## HfVB4 (#71)
DFT (r2SCAN) results
mean Bader atomic volume of hafnium: 10.7 Å3
mean Bader atomic volume of vanadium: 9.1 Å3
mean Bader atomic volume of boron: 8.5 Å3